Calculated properties

acetic acid adsorbed on bare tetragonal W2N(001), of the β-Mo2N type (intact molecule, surface coverage 0.68 nm^-2) was studied in r²SCAN+rVV10 (remark: the surface is metastable, as it has a lower form; at best metastable, as a reacted form is lower in r2SCAN+rVV10), where its shortest bond from adsorbate C to surface W equals 2.25 Å, its shortest bond from adsorbate O to surface W equals 2.00 Å, its largest change in C-O bond length on adsorption equals 0.219 Å, its largest Δd(C-C) on adsorption equals 0.010 Å and its largest change in C-H bond length on adsorption equals 0.007 Å.